DFT (PBEsol) predicts that ordered Mo$_{0.5}$W$_{0.5}$Ni$_4$ (P2/m) has a formation energy referenced to the R$\bar{3}$m phases of MoNi$_4$ and WNi$_4$ of 0.018 meV atom⁻¹, a Voigt-Reuss-Hill Poisson ratio ν$_{VRH}$ of 0.378, a speed of sound (longitudinal, polycrystalline) of 5.381 km s⁻¹, a transverse acoustic velocity v$_T$ in polycrystalline form of 2.385 km s⁻¹ and a θ$_D$ from the mean sound velocity of 353.5 K.